formula & system & theory & remark & result \\
\hline
a free-standing (010) film of 2 cation layers cut from monoclinic (P21/c) ZrO2 & bare & r²SCAN+rVV10 & not checked against measurements; it may have no barrier to the lower form; only metastable & effective coordination number in cation layer 1 (counted from the face with the higher vacuum level) 5.0; effective coordination number in cation layer 2 (counted from the face with the higher vacuum level) 4.8 \\
polar o-phase (Pca21) HfO2 (101) film with 8 layers of metal ions and vacuum on both sides & polar axis: c, adsorbed H2O: 5 per face, cell area: 36 Å² & r²SCAN+rVV10 & not checked against measurements; it may have no barrier to the lower form; only metastable & effective coordination number in cation layer 1 (counted from the polarization's positive face) 6.6; effective coordination number in cation layer 2 (counted from the polarization's positive face) 6.6; effective coordination number in cation layer 3 (counted from the polarization's positive face) 6.7; effective coordination number in cation layer 4 (counted from the polarization's positive face) 6.5; effective coordination number in cation layer 5 (counted from the polarization's positive face) 6.6; effective coordination number in cation layer 6 (counted from the polarization's positive face) 6.5 \\
polar o-phase (Pca21) Hf0.5Zr0.5O2 (010) film with 6 layers of metal ions and vacuum on both sides & polar c axis, alternating Hf and Zr planes, 1×2 supercell, clean surfaces & r²SCAN+rVV10 & not checked against measurements; it may have no barrier to the lower form; only metastable & effective coordination number in cation layer 1 (counted from the surface, mean of both faces) 5.4; effective coordination number in cation layer 2 (counted from the surface, mean of both faces) 6.8; effective coordination number in cation layer 3 (counted from the surface, mean of both faces) 6.9 \\
a free-standing (101) film of 4 cation layers cut from anatase (I41/amd) TiO2 & 2×1 cell, with 2 × (O replaced by 2 F) on each face per 39 Å² cell & r²SCAN+rVV10 & not checked against measurements & effective coordination number in cation layer 1 (counted from the surface, mean of both faces) 5.7; effective coordination number in cation layer 2 (counted from the surface, mean of both faces) 5.9 \\
unsupported w-AlN(10-10) film (P6_3mc, 7 cation layers) & unpassivated & r²SCAN+rVV10 & not checked against measurements & effective coordination number in cation layer 1 (counted from the surface, mean of both faces) 3.4; effective coordination number in cation layer 2 (counted from the surface, mean of both faces) 4.0; effective coordination number in cation layer 3 (counted from the surface, mean of both faces) 4.0; effective coordination number in cation layer 4 (counted from the surface, mean of both faces) 4.0 \\
a free-standing (01-12) film of 7 cation layers cut from α (corundum, R-3c) Al2O3 & indexed on a 4.8 × 4.8 × 13.0 Å cell, bare & r²SCAN+rVV10 & not checked against measurements & effective coordination number in cation layer 1 (counted from the face with the higher vacuum level) 3.8; effective coordination number in cation layer 2 (counted from the face with the higher vacuum level) 5.6; effective coordination number in cation layer 3 (counted from the face with the higher vacuum level) 5.7; effective coordination number in cation layer 4 (counted from the face with the higher vacuum level) 5.8; effective coordination number in cation layer 5 (counted from the face with the higher vacuum level) 5.8; effective coordination number in cation layer 6 (counted from the face with the higher vacuum level) 5.8 \\